r2SCAN+rVV10 run on yttrium zirconium germanide Y₂Zr₃Ge₄ (P2₁/c, no. 14), (100) slab finished: work function Φ = 4.54 eV
r2SCAN+rVV10 run on copper cadmium gallium telluride CuCd₂GaTe₄ (I4̄2m, no. 121) finished: CB to CB+1 separation ΔE at the CBM k-point = 1.49 eV, smallest separation ΔE_min to the next band for near-edge hole states = 0.00 eV, hole effective mass in the lightest direction = 0.63 m_0, maximum eigenvalue of the hole effective-mass tensor = 0.64 m_0, absolute VBM offset between spin channels = 0.00 eV, energy separation between the highest and second-highest valence bands at the VBM k-point = 0.00 eV